thortveitite-type Sc2Ge2O7 in C2/m, interstitial S | DFT-r2SCAN | ΔV_rel(S_i): 8.3 Å^3 | change in the cell's net magnetic moment due to a single sulfur interstitial: 0.00 Bohr magnetons
triclinic Pb4TiO10 in P-1, start: HSE06 | G₀W₀@HSE06 | min. E_g^dir (G0W0, HSE06 start): 1.61 eV | minimum direct gap minus fundamental gap (G0W0 on HSE06): 0.00 eV
BiZrO4 in P-1 | G0W0 with spin-orbit coupling | calculated E_g: 2.3 eV
orthorhombic LaCu3Al2 in Cmmm | DFT-r2SCAN | electrical resistivity due to phonon scattering at room temperature in the direction of highest conductivity, calculated with r²SCAN: 13.89 micro-ohm cm | ratio of the largest to the smallest principal resistivity calculated with r2SCAN: 1.36 | phonon-limited resistivity at 77 K from the Ziman formula (r2SCAN): 2.42 micro-ohm cm | temperature coefficient of the phonon-limited resistivity at room temperature in r2SCAN: 0.368 % per K | Drude momentum relaxation time at room temperature calculated with r²SCAN: 12.3 fs | unscreened plasma frequency ω_p from the r²SCAN functional: 4.99 eV
hexagonal Ru2B3 in P6_3/mmc, (20-23) surface | DFT (LDA) | E_surf: 3.4 J/m^2
orthorhombic NbW2MoB4 in Amm2, (211) surface, slab: large | RPBE | RPBE adsorption energy of OH: -0.80 eV | RPBE adsorption energy of N2: -0.51 eV | E_ads(OH) − E_ads(N2) (RPBE): -0.29 eV
V11Cr4 in P42/mnm | DFT-r2SCAN | cell volume per atom: 13 Å³/atom
RbInTe2 in I4/mcm | the study of doping limits (r2SCAN, against HSE06's band edges) | n-type Fermi-level pinning position below the conduction band edge: -0.11 eV
rhombohedral GdBN2 in R-3c | DFT-r2SCAN | cell volume per atom: 11 Å³/atom
NaAg23S8F8 in P1 | DFT-r2SCAN | formation energy per atom: -0.6 eV per atom
cubic MgWRu2 in Fm-3m | DFT-r2SCAN | cell volume per atom: 14 Å³/atom
orthorhombic iron disilicide | r2SCAN+rVV10 | formation energy per atom: -0.3 eV per atom [measured: formation enthalpy -81.17 kJ/mol, or -0.2804 eV/atom (beta-lebanite)]